## ordered Hf0.5Zr0.5O2 [P21], Na on the Zr site (Na_Zr), ordered phase of the alloy
r2SCAN with HSE06 band edges + a polaron self-interaction correction results
remark: a charge may not be stable; such peaks were too low in GaN
emission peak if radiative (electron capture at charge -2): 3.05 eV

## α-quartz germanium oxide [P3121], As on the O site (As_O)
r2SCAN with HSE06 band edges results
remark: such peaks were too low in GaN; this method missed its lab check on levels
emission peak if radiative (hole capture at charge -1): 3.21 eV

## monoclinic zirconium oxide, Fe on the Zr site (Fe_Zr)
r2SCAN with HSE06 band edges results
remark: such peaks were too low in GaN; this method missed its lab check on levels
emission peak if radiative (hole capture at charge -2): 2.98 eV

## β-silicon nitride [P63/m], B on the Si site (B_Si)
r2SCAN with HSE06 band edges results
remark: such peaks were too low in GaN; this method missed its lab check on levels
emission peak if radiative (electron capture at charge 0): 3.93 eV

## ceria (CeO2) [Fm-3m], interstitial Cu
r2SCAN with HSE06 band edges results
remark: a lower state may be missing; such peaks were too low in GaN
emission peak if radiative (electron capture at charge +2): 1.49 eV

## cristobalite-like germanium diselenide [I-42d], Si on the Se site (Si_Se)
r2SCAN+rVV10 with HSE06 band edges results
remark: a charge may not be stable; such peaks were too low in GaN
emission peak if radiative (hole capture at charge -1): 0.96 eV

## α-Al2O3 [R-3c], P on Al's site
r2SCAN with HSE06 band edges results
remark: such peaks were too low in GaN
emission peak if radiative (hole capture at charge 0): 2.93 eV

## rutile titania, vanadium on the Ti site
r2SCAN with HSE06 band edges results
remark: such peaks were too low in GaN; this method missed its lab check on levels
emission peak if radiative (hole capture at charge 0): 1.04 eV